Simulation summary

| formula | space group | system | theory | remark | mean electron effective mass [electron masses] |
|---|---|---|---|---|---|
| C5H5ClIAs | P21/m | at 1 GPa | r²SCAN+D3(BJ) | doubtful | 1.53 |
| BaHfAsPO$_8$ | Cm, monoclinic | +2.4% biaxial strain in the (100) plane | r²SCAN | - | 0.71 |
| NO2 | P21/c | - | rev-vdW-DF2 | doubtful | 4.31 |
| Ge$_2$TeS$_3$ | C2, monoclinic | +1% uniaxial strain along [010], other dimensions held | WC | - | 0.91 |
| Ca$_2$BiNbO$_6$ | C2/m, monoclinic | - | TASK | - | 0.52 |
| lutetium bromide | P6$_3$/m, hexagonal | - | LDA | - | 0.95 |
| Cd$_2$SnSe$_3$S | Cm, monoclinic | +3.6% uniaxial strain along [001], other dimensions held | GGA-PBEsol | - | 0.15 |
| Zr3TiO8 | P-43m | at 2.5 GPa | GGA-PBEsol | - | 2.50 |
| Bi$_6$TeO$_{12}$ | R$\bar{3}$, rhombohedral | - | GGA-PBEsol | - | 0.98 |
| C$_{13}$H$_6$S$_{12}$ | P$\bar{1}$, triclinic | at 0.5 GPa | r²SCAN+D4 | - | 2.18 |
| C9H5N | P-1 | - | r²SCAN+D4 | doubtful | 2.12 |
| In4Ga2Se5S | P3m1 | -2.4% uniaxial strain along [1-100] | HSE06+D3 | doubtful: the cell may not be fully relaxed | 0.16 |
| zirconium trisulfide | Cmcm, orthorhombic | at 3 GPa | optB86b-vdW | - | 0.75 |
| phosphorus trifluoride | Ama2, orthorhombic | -1.5% biaxial strain in the (100) plane | r²SCAN+D4 | - | 1.84 |
| C10F8 | P21/c | +2.4% uniaxial strain along [010], other dimensions held | HISS | doubtful | 7.37 |
| Li5HF4 | R-3m | +1.5% biaxial strain in the (0001) plane | LDA | - | 0.74 |